compound	space group	theory	mean distance from Rb to its 10 nearest neighbours [Å]
Br2 I4 Nb1 Rb2	No. 12	DFT-r2SCAN	3.876